DFT results

Crystal; Space group; Theory; Remark; Hole mass (harmonic mean over directions) [m_e]; Largest spin moment on one atom [μB]
LiLa2FeO6; R-3; DFT (PBEsol); not the ground state; 1.190; 2.280